* Ni₂Co₂RuSi₁₀ (R3m), -1.5% uniaxial strain along [1-100]: PET-OMat-S (machine-learned potential) strain energy 0.948 meV atom⁻¹, axial stress under uniaxial loading (tensile positive) -1.638 GPa
* C54 TiGe2 (Fddd), -2.25% biaxial strain in the (001) plane, other dimensions held: PET-OMat-S (machine-learned potential) strain energy 12.29 meV atom⁻¹, average of the two in-plane principal stresses (tension taken as positive) -5.715 GPa
* ScGe₂SbTe₅ (P3m1), +1.2% uniaxial strain along [11-20]: rev-vdW-DF2 strain energy 0.763 meV atom⁻¹, axial stress under uniaxial loading (tensile positive) 0.728 GPa
* WO₃ (P-42₁m), +2.4% biaxial strain in the (001) plane, other dimensions held: PET-OMAD-S (machine-learned potential) strain energy 16.31 meV atom⁻¹, average of the two in-plane principal stresses (tension taken as positive) 6.962 GPa
* BiLiCl₆ (R-3), +2% uniaxial strain along [0001], other dimensions held: PBE strain energy 0.609 meV atom⁻¹, axial stress under uniaxial loading (tensile positive) 0.510 GPa
* TaFeSe₄, isolated sheet, +3.6% uniaxial strain along a shortest lattice vector, other dimensions held: PET-MAD-S 1.6 (machine-learned potential) strain energy 9.387 meV atom⁻¹, in-plane uniaxial stress (+ tensile, − compressive) 2.614 N/m
* AlNb₄Te₈ (F-43m), +3% biaxial strain in the (111) plane: PET-OMAD-S (machine-learned potential) strain energy 13.68 meV atom⁻¹, average of the two in-plane principal stresses (tension taken as positive) 2.757 GPa
* CuLaS₂ (P2₁/c), +2% uniaxial strain along [010]: SevenNet-0 (machine-learned potential) strain energy 1.819 meV atom⁻¹, axial stress under uniaxial loading (tensile positive) 1.366 GPa